Computed values

With transition-state theory on CCSD(T)//PBE0-D3(BJ), we obtain for the gas-phase reaction SiEtCl3 → SiHCl3 + C2H4 (remark: not checked against measurements) a log10 of the high-pressure-limit rate constant in s⁻¹ at 200 °C of -27.0, a log10 of the high-pressure-limit rate constant in s⁻¹ at 300 °C of -20.1 and a log10 of the high-pressure-limit rate constant in s⁻¹ at 400 °C of -15.2. Calculations on nickel replacing lithium (Ni_Li) in ferroelectric lithium metaniobate (R3c) with DD-RSH-CAM (remark: less sure for a partly filled d or f shell; a charge may not be stable; this method missed its lab check) yield a transition level ε(+/0) measured from the VBM of 5.26 eV, a transition level ε(+/0) measured down from the CBM of 1.03 eV, a transition level ε(0/-) measured from the VBM of 5.45 eV and a transition level ε(0/-) measured down from the CBM of 0.84 eV. With vdW-DF2, we obtain for MeCHO adsorbed on bare Ru(0001) (coverage 0.99 per nm², reacted: split into C2H3O (on Ru) and H (on Ru), 1 C-H bond opened) (remark: the same calculation in r2SCAN+rVV10 missed its lab check; other products may be lower) an energy of reactive adsorption from the gas phase, negative for exothermic adsorption of -0.91 eV. With r2SCAN-D4//ωB97X-D3(BJ), we obtain for dissociative ionization of gas-phase RuI₂(CO)₃ by electron impact to give RuI(CO)₃⁺ + I + 2e⁻ (remark: not checked against measurements) a minimum energy thermochemically required for the reaction at 0 K of 9.81 eV. With transition-state theory on HSE06-D3(BJ)//r2SCAN+rVV10, we obtain for the reaction O-H* + SiH4 → O-SiH3* + H2 on methylated a-SiO₂ representing SiOCH, with surface densities of 2.8 nm⁻² for Si-CH₃ and 1.4 nm⁻² for OH (1.45 nm² supercell, gas pressure 10 Pa) (remark: not checked against measurements; one patch of a glass that a learned potential made; the slab may have a lower form) a decadic logarithm of the rate constant for release of the gaseous product from the surface in s⁻¹ at 250 °C of 12.2. Calculations on polar orthorhombic (Pca21) Hf0.5Zr0.5O2 with Mg on 3.12% of the cation sites and compensating vacancies on 1.56% of the O sites (clamped to the polar phase's (001) plane at 0% biaxial strain, in its own lowest orientation, one quasi-random Zr16Hf15MgO63 cell) with r2SCAN+rVV10 yield an average AIM (Bader) charge of Mg of 1.77 e, an average AIM (Bader) charge of Hf of 2.73 e, an average AIM (Bader) charge of Zr of 2.69 e and an average AIM (Bader) charge of O of -1.36 e. With harmonic transition-state theory on rev-vdW-DF2, we obtain for the reaction cyclo[C(CHC)CHCHCHCH]* → CHCHCHC(CH)CHC* on Rh(111) precovered with 4.0 CO per nm² (in-plane cell area 1.01 nm²) (remark: this method missed its lab check on clean surfaces' barriers) a decadic logarithm of the forward rate coefficient in s⁻¹ at 200 °C of 1.2, a decadic logarithm of the forward rate coefficient in s⁻¹ at 300 °C of 3.3, a decadic logarithm of the forward rate coefficient in s⁻¹ at 400 °C of 4.7 and a log₁₀ of the backward rate constant kb (s⁻¹) at 300 °C of 8.8. With PBEsol + defect scattering theory, we obtain for aluminum replacing titanium (Al_Ti) in orthorhombic titanium disilicide (Fddd) (cell axes in order of increasing length a, b, c) (remark: not checked against measurements) a direction-averaged residual resistivity per atomic percent in the dilute limit of 26.0 μΩ cm per at.%. Calculations on gaseous NHCHCHNH with PBE0-D3(BJ) yield a static dipole moment of 0.00 D, a HOMO eigenvalue of -8.00 eV, a theoretical ε_LUMO − ε_HOMO of 6.14 eV, a zero-point vibrational energy (ZPVE) of 166.3 kJ/mol and an entropy S°(T) at T = 298 K of 271 J/(mol K). Calculations on interstitial O in a non-crystalline In-Ga-Zn mixed oxide (In:Ga:Zn = 4:1:1 by moles of metal) (at a site where it rests at charge 0 as a peroxide ion, with O bonded to Zn at 2.08 Å, In at 2.16 Å, and O bonded to In at 2.18 Å, In at 2.31 Å, Zn at 2.36 Å) with r2SCAN (remark: a learned potential made the glass; not checked against measurements, and a related check on crystals missed; a single hole may be bound too weakly; one site in one model) yield a transition level ε(0/-) measured down from the CBM of 0.14 eV, a transition level ε(-/2-) measured down from the CBM of 0.62 eV, a transition level ε(0/-) measured from the VBM of 1.01 eV and a transition level ε(-/2-) measured from the VBM of 0.53 eV. Calculations on intact adsorbed MoF6 on amorphous HfO2 with 6.7 OH per nm² (coverage 0.84 per nm²) with r2SCAN on r2SCAN+rVV10 geometries (remark: one small patch, and a learned potential made the glass; partly dissociated, with a bond stretched by over 18%; a bond of the surface opens) yield an adsorbate-induced VL shift vs. the surface before adsorption of 0.84 eV. With RPBE on rescaled r2SCAN geometries, we obtain for a free-standing 0.48 nm diameter [001] nanowire of Mo2N (I41/amd) (12 atoms per repeat, as Mo8N4) (remark: not checked against measurements) a per-atom excess energy E_exc vs. bulk (0 K) of 1.310 eV atom⁻¹ and a (E − E_bulk)/A at 0 K (A the nominal surface area) of 2.08 J/m². With r2SCAN+rVV10, we obtain for Ru_3 cluster on the clean MgO(100) surface (energetically best mounded or standing shape) a minimum Ru-Ru interatomic distance in the cluster of 2.34 angstrom, a shortest bond length to surface O of 2.15 angstrom, a sum of the Bader charges of the cluster atoms of -0.28 e, a cluster net spin magnetic moment from Hirshfeld analysis of 7.6 Bohr magnetons and a cluster adhesion energy referenced to the unrelaxed gas-phase cluster in its supported shape (positive means bound) of 2.90 eV. With r2SCAN+rVV10, we obtain for the reaction [C5H7O2]* + Ru(EtCp)(NC4H4) → EtCp* + [C5H7O2]Ru(NC4H4) (Ru(EtCp)(NC4H4) = (ethylcyclopentadienyl)(pyrrolyl)ruthenium) at a full inhibitor layer of acetylacetone (enol) (bound by Hacac + NH2* → C5H7O2* + NH3; 3.4 per nm²), less one molecule per cell, on non-crystalline Si₃N₄ with 4.3 surface NH₂ and 4.3 surface NH per square nanometer (A = 1.16 nm² per cell) (remark: not checked against measurements; from a constrained structure, not a true saddle; its edge-sharing tetrahedra may be unusually reactive; one patch of a glass that a learned potential made; the slab has a lower form) a transition-state energy relative to the separated reactants of 5.50 eV and an activation barrier from the adsorbed state of 6.37 eV. With r2SCAN, we obtain for polar orthorhombic (Pca21) HfO2 with Te on 3.12% of the cation sites (stress-free, one quasi-random Hf31TeO64 cell, uniform polarization reversal with oxygen crossing the cation planes, through Pbcm) (remark: not checked against measurements) a transition-state energy for polarization switching, relative to the initial polar state of 184.7 meV per formula unit, an energy of the switched state referenced to the as-built state, dopants staying on the same sites of 0.0 meV per formula unit and a spontaneous polarization Ps (half the switched charge along c) of 71.0 μC/cm². Calculations on MoCl5 adsorbed on a full inhibitor layer of pinacolborane (bound by HBpin → BC6H12O2* + ½ H2; 2.6 per nm²), less one molecule per cell, on bare molybdenum(110) (A = 1.54 nm² per cell) with r2SCAN+rVV10 yield a shortest Mo–Mo distance between the molecule and the surface of 2.67 angstrom, a height of the precursor Mo atom above the topmost heavy atom of the undisturbed layer of -2.4 angstrom and a sum of the Bader net atomic charges over the adsorbed molecule of -1.95 e. Calculations on an isolated neutral Sr–Sb atom pair (lowest-lying state found, central collision (b = 0), energy in the centre-of-mass frame) with scalar-relativistic MP2 (remark: not checked against measurements) yield a minimum approach distance at an energy of 1000 eV of 0.697 angstrom and a minimum approach distance at an energy of 3000 eV of 0.4893 angstrom. With HSE06, we obtain for polar orthorhombic HfO₂ (space group 29) with a cation-site Ce fraction of 6.25% (mechanically free, single Hf₃₀Ce₂O₆₄ SQS, monodomain, long axis as 1, polarization as 3, sign of P taken from the fluorite reference) (remark: not checked against measurements) a piezoelectric tensor element e33 of -1.36 C/m2, a piezoelectric tensor element e31 of -1.86 C/m2, a piezoelectric tensor element e32 of -1.44 C/m2, a piezoelectric tensor element e15 of -0.29 C/m2 and a piezoelectric tensor element e24 of 0.54 C/m2. With ωB97M-V/SMD//B3LYP-D4, we obtain for the aqueous Si(OH)₂F-OSiH₃ + OH⁻ reaction (Si–O cleavage, SiO₂ cluster model) (extra explicit waters: 2, etchant: 1 M, mechanism: associative) (remark: this method missed its lab check; the change with temperature is unreliable) a Gibbs free energy barrier at 80 °C (largest rise from the reactants or any preceding minimum) of 57.9 kJ/mol and a base-10 logarithm of the per-bond Eyring rate in s⁻¹ at 80 °C and an etchant concentration of 1 mol L⁻¹ of 4.3. With HSE06 (partly with r2SCAN force constants) + T-matrix and Boltzmann transport, we obtain for antimony replacing indium (Sb_In) in hexagonal indium mononitride (q = +2, defect density 1×10²⁰ cm⁻³, without phonon-carrier scattering, orientational average) (remark: the same calculation in r2SCAN missed its lab check on dopants that give free carriers; the defect's scattering is probably a little low) a phonon thermal conductivity at 300 K with mean free paths limited to 20 nm by boundary scattering of 11.2 W m⁻¹ K⁻¹, a phonon thermal conductivity at 300 K with mean free paths limited to 100 nm by boundary scattering of 27.1 W m⁻¹ K⁻¹ and a phonon thermal conductivity at 300 K with mean free paths limited to 1000 nm by boundary scattering of 54.8 W m⁻¹ K⁻¹. With r2SCAN+rVV10, we obtain for initially bare TiN(111), ending in Ti, after replacing 3.2 N per nm² by 3 Cl each (0.93 nm² cell) (remark: from a provisional projection; r2SCAN+rVV10's magnetism here may be an artefact) a pre-modification mean ICOHP of the back bonds to N that survive, at surface Ti that becomes bonded to 2 added Cl of -3.16 eV and a mean ICOHP of the intact Ti–N back bonds after modification, for surface Ti bonded to 2 added Cl of -3.45 eV. With LDA, we obtain for a 5-layer stack of WSe2 in AbA BaB CbC BaB AbA stacking (sites lettered from the bottom, anions in capitals) (remark: not checked against measurements) a vertical distance between the adjacent surface atomic planes of layers 1 and 2, counted from the bottom of 3.065 angstrom, a vertical distance between the adjacent surface atomic planes of layers 2 and 3, counted from the bottom of 3.091 angstrom, a vertical distance between the adjacent surface atomic planes of layers 3 and 4, counted from the bottom of 3.091 angstrom and a vertical distance between the adjacent surface atomic planes of layers 4 and 5, counted from the bottom of 3.065 angstrom. Calculations on the bcc Mo(110) / D022 Al3V(112) junction (from bottom to top, interface supercell of 11:3 surface cells, strain no more than 0.7%, close-packed rows 18° off those of the crystal before) with LDA + Landauer transport (remark: the same calculation in r2SCAN missed its lab check on sharp joins of pure metals; an idealized interface; sensitive to the cell, as the crystal has few channels; its magnetic state is unsure) yield a RA_↑ of 17.9 fΩ m² and a spin-resolved specific resistance (spin down) of 17.8 fΩ m². With r2SCAN+rVV10, we obtain for an antipolar Pbca ZrO₂ (001) slab in vacuum (4 cation layers) (pristine surface, indexed using lattice parameters 10.1, 5.3 and 5.1 Å) (remark: not checked against measurements; it may have no barrier to the lower form; only metastable) an effective CN in cation plane 1, numbered from the surface inward and averaged over both faces of 4.9 and an effective CN in cation plane 2, numbered from the surface inward and averaged over both faces of 6.7. With PBEsol on r2SCAN geometries, we obtain for a manganese interstitial defect (Mnᵢ) in cubic tungsten mononitride (Pm3̄m) (remark: not checked against measurements) an impurity formation energy of Mn with μ_Mn = E_bulk(Mn) of -0.07 eV. Calculations on the etch step *IrF3 + *F → IrF4(g) (the Ir is an adatom, and takes F from the terrace) on Ir(111) with 3.9 F/nm² on the terrace (surface area of 1.02 nm² per cell) with r2SCAN+rVV10 (remark: not checked against measurements; the open-shell product is less sure) yield a net reaction energy after product desorption of 3.16 eV, an energy of the desorbed gaseous product relative to its adsorbed state of 2.66 eV and a negative of the adsorption energy of the gaseous product in its most stable adsorbed form found of 2.75 eV. Calculations on the reaction O-H* + MoO2Cl2 → O-MoO2Cl* + HCl at a full inhibitor layer of (dimethylamino)trimethylsilane (bound by SiMe3(NMe2) + H* → SiC3H9* + C2H7N; 2.7 per nm²) on a-WO₃ with 4.1 OH/nm² (W native oxide model) (A = 1.46 nm² per cell) with optB88-vdW//r2SCAN+rVV10 (remark: not checked against measurements; one patch of a glass that a learned potential made) yield a reaction energy between isolated reactants and isolated products of 1.50 eV. With PBEsol ΔSCF on r2SCAN geometries, we obtain for a W atom (bonded to 2 O at 2.13 to 2.17 Å and 8 W at 2.63 to 3.25 Å; in the electrode's outer plane) in a stack of monoclinic HfO2(010) between W(110) electrodes with 5.6 more O per nm² (remark: atoms' shifts narrowly missed their lab check; one small model of the interface) a W 4f7/2 core-electron binding energy (CEBE) from the Fermi level, with one-line calibration to experiment of 31.58 eV, a W 4f CLS vs. mean BE inside the electrode of 0.44 eV, an initial-state contribution to the W 4f core-level shift relative to the mean line inside the electrode of 0.62 eV and a final-state contribution to the W 4f core-level shift relative to the mean line inside the electrode of -0.18 eV. Calculations on a Zn atom (bonded to 4 O; 3.75 Å from the defect) at an O vacancy (charge 0; the missing O was bonded to 1 Ga and 2 Zn; nearest metals Ga at 1.6 Å, Zn at 1.7 Å, Zn at 2.1 Å, Zn at 2.9 Å and Ga at 3.0 Å) in low-density non-crystalline InGaZnO₄ (mass density 5.24 g/cm³) with LAK on r2SCAN geometries (remark: such values missed their lab check; a learned potential made the glass; includes a lasting rearrangement of the glass; the sign means little, as η is near 1) yield an electric quadrupole interaction constant C_Q(⁶⁷Zn) of -14.0 MHz. With B2GP-PLYP-D3(BJ)//ωB97X-D3(BJ), we obtain for the gas-phase dissociative electron attachment e⁻ + RuMeCl3 → RuMeCl2⁻ + Cl (remark: not checked against measurements; a ground state's spin is unsure) a minimum energy thermochemically required for the reaction at 0 K of 0.20 eV. Calculations on gaseous FeO(OH) (name: hydroxooxoiron) with ωB97M-V//ωB97X-D3(BJ) (remark: not checked against measurements; a ground state's spin is unsure) yield a vertical EA of 2.08 eV and an adiabatic electron affinity of 2.21 eV. With r2SCAN, we obtain for interstitial Ga in β-Ga2O3 (C2/m) (charge +1) (remark: such values missed their lab check, which had only other elements) a ΔEB(Ga 2p) w.r.t. perfect bulk (initial-state approx., 1 atom, 0.0 Å from defect center) of 0.36 eV, a ΔEB(Ga 2p) w.r.t. perfect bulk (initial-state approx., 1 atom, 2.3 Å from defect center) of 0.36 eV, a ΔEB(Ga 2p) w.r.t. perfect bulk (initial-state approx., 1 atom, 2.7 Å from defect center) of 0.66 eV, a ΔEB(Ga 2p) relative to the perfect crystal (initial state, mean of 2 atoms 2.9 Å from the defect centre) of 0.33 eV, a ΔEB(Ga 2p) relative to the perfect crystal (initial state, mean of 2 atoms 3.4 Å from the defect centre) of 0.40 eV and a ΔEB(Ga 2p) w.r.t. perfect bulk (initial-state approx., 1 atom, 3.5 Å from defect center) of 0.38 eV.